* La$_{2}$MgSiO$_{6}$ (R$\bar{3}$): GAM atomic volume 11.5 Å³ per atom
* HfSn$_{2}$O$_{4}$ (P4$_{2}$/mbc): HSE06 atomic volume 17.3 Å³ per atom
* InGa2Al2P5 (I-4m2), -4.5% biaxial strain in the (001) plane: PBEsol atomic volume 20.2 Å³ per atom
* AuAgK$_{2}$Rb$_{2}$As$_{2}$ (Pm): r2SCAN atomic volume 31.3 Å³ per atom